Calculated properties

compound & system & functional & remark & E(pre-reaction complex) − E(empty glass) − E(free molecule) [eV] \\
\hline
borophosphosilicate glass (Si28B6P4O75, B:P:Si = 3:2:14) & reaction Si-O + HCl → Si-Cl + H-O of one molecule with one Si-O bond, at one 1.62 Å bond picked for a low transition state, with the attacked Si bonded to 4 O, and the leaving O to 2 Si at an angle of 137° to the bond & r2SCAN on r2SCAN+rVV10 geometries & not checked against measurements; the glass is a bond-switching model & -0.33 \\
a-SiOₓ (x = 1.5, Si44O66 model) & reaction Si-O + H2 → Si-H + H-O of one molecule with one Si-O bond, at one 1.63 Å bond picked as typical, with the attacked Si bonded to 3 O and 1 Si, and the leaving O to 2 Si at an angle of 146° to the bond & r2SCAN+rVV10 & not checked against measurements; the glass is a bond-switching model & -0.09 \\
non-crystalline As2Se3 & reaction As-As + HCl → As-Cl + H-As of one molecule with one As-As bond, at one 2.5 Å bond picked as typical, with the attacked As bonded to 2 Se and 1 As, and the leaving As to 2 Se and 1 As at angles of 89° and 101° to the bond & r2SCAN on r2SCAN+rVV10 geometries & not checked against measurements; a learned potential made the glass & 0.48 \\